Calculated properties

We ran r²SCAN on Ti incorporated on the vanadium sublattice in VZrGe (I4/mmm) (substitution level 1/10) and found that its substitution energy is -0.25 eV.

We ran r2SCAN+rVV10 on In substituting for Al (site 2 of 2) in MgZr12Al3 (P4/mmm) (1 in 6) (remark: doubtful: it includes the strain energy of another functional's geometry) and found that its substitution energy is 0.04 eV.

We ran mBEEF on Ba incorporated on the Sr sublattice (site 1 of 2) in Bi2Sr2O7 (Imma) (substitution level 1/8) (remark: doubtful: it includes the strain energy of another functional's geometry) and found that its substitution energy is 0.40 eV.

We ran r²SCAN on Ge incorporated on the Bi sublattice (site 2 of 3) in Bi3AgO4Br2 (Amm2) (substitution level 1/9) and found that its substitution energy is 0.81 eV.

When Mg substituting for Ti in ilmenite-type ZnTiO3 (R-3) (1 in 8) is calculated with r²SCAN, the substitution energy is 6.52 eV.

When Tl incorporated on the In sublattice (next to 1 P and 3 S) in In5P3S3 (Pm) (substitution level 1/15) is calculated with r2SCAN+rVV10 (remark: doubtful: it includes the strain energy of another functional's geometry), the substitution energy is 1.31 eV.

When Pd incorporated on the Ag sublattice (next to 9 Ag and 3 Au) in Ag5Au (P-62m) (substitution level 1/30) is calculated with vdW-DF-cx (remark: doubtful: it includes the strain energy of another functional's geometry), the substitution energy is -0.32 eV.

When B incorporated on the Cu sublattice in Cu2BaO2 (I4_1/amd) (substitution level 1/12) is calculated with r2SCAN+rVV10, the substitution energy is -0.66 eV.

When Mo incorporated on the Ti sublattice in Al4ZnNi2Ti (I4/mmm) (substitution level 1/4) is calculated with HSE, the substitution energy is 0.16 eV.

We ran GGA-PBEsol on Ta incorporated on the Ca sublattice (next to 3 Ga, 7 In and 3 Pt) in GaIn3Pt2Ca2 (Cm) (substitution level 1/8) and found that its substitution energy is 2.82 eV.

When Se incorporated on the N sublattice in rocksalt yttrium nitride (Fm-3m) (substitution level 1/27) is calculated with r²SCAN, the substitution energy is 1.35 eV.

When Cl incorporated on the S sublattice in CuTlS (P4/nmm) (substitution level 1/8) is calculated with r2SCAN+rVV10, the substitution energy is 0.01 eV.

We ran r²SCAN on Zn incorporated on the Al sublattice in AlY3N (Pm-3m) (substitution level 1/7) and found that its substitution energy is 0.49 eV.

When vanadium incorporated on the Mo sublattice in MoW2S4Se2 (P-6m2) (substitution level 1/4) is calculated with BEEF-vdW (remark: doubtful: it includes the strain energy of another functional's geometry), the substitution energy is 0.17 eV.

When Hg incorporated on the Al sublattice in Al2BeSiN4 (I-42m) (substitution level 1/16) is calculated with GGA-PBEsol, the substitution energy is 7.31 eV.

We ran BEEF-vdW on Cd incorporated on the In sublattice (site 2 of 3) in AlGa3In3Sb7 (Cm) (substitution level 1/9) and found that its substitution energy is 0.40 eV.

When Al incorporated on the In sublattice in InRh3Mg2 (P4/mmm) (substitution level 1/4) is calculated with r2SCAN+SOC, the substitution energy is -1.07 eV.

We ran HSE on As substituting for Sn (next to 4 Ag, 2 Cu and 8 Ni) in Ni8AgCu3Sn4 (P4/mmm) (1 in 8) (remark: doubtful: it includes the strain energy of another functional's geometry) and found that its substitution energy is 0.27 eV.

When Be incorporated on the Al sublattice (site 1 of 3) in Al5Mo (P6_322) (substitution level 1/40) is calculated with vdW-DF3-opt2 (remark: doubtful: it includes the strain energy of another functional's geometry), the substitution energy is 0.89 eV.

When P incorporated on the O sublattice (site 5 of 5) in lead zirconate (Pbam) (substitution level 1/24) is calculated with GGA-PBEsol, the substitution energy is 5.78 eV.

We ran r2SCAN+rVV10 on Pd substituting for Nb in Sr2AlNbO6 (Fm-3m) (1 in 4) and found that its substitution energy is 10.70 eV.

When Ag incorporated on the Cu sublattice in Sn4CuPd (Fmmm) (substitution level 1/4) is calculated with GGA-PBEsol, the substitution energy is -0.19 eV.

When K substituting for La in LaYIn6 (P4/mmm) (1 in 4) is calculated with HSE, the substitution energy is 2.70 eV.

When Ag incorporated on the Fe sublattice in NiCo8Fe (Pm) (substitution level 1/4) is calculated with GAM (remark: doubtful: it includes the strain energy of another functional's geometry), the substitution energy is 1.48 eV.